HfTiMo2S4Te4 in P3m1 by PET-MAD-S 1.6 (machine-learned potential) (remark: doubtful: it includes the strain energy of another functional's geometry) -> energy relative to the composition-weighted average of TiMoS2Te2 and HfMoS2Te2 in their P3m1 forms 2.217 meV/atom